Computed values

Within hybrid DFT (HSE06), Hg on In's site in bixbyite In2O3 in Ia-3 (charge 0, spin 1/2, on the In site with 6 O at a mean 2.19 Å, about C2 symmetry, nucleus: In with 6 O at 2.11 to 2.22 Å, 4.17 Å from the atom with the most spin, mean of 2 alike) (remark: the isotropic part lacks core polarization) is found to have a smallest-magnitude principal value of the ¹¹⁵In hyperfine tensor of -23.1 MHz, an intermediate-magnitude principal value of the ¹¹⁵In hyperfine tensor of -23.7 MHz and a principal ¹¹⁵In hyperfine coupling constant of largest magnitude of -24.9 MHz.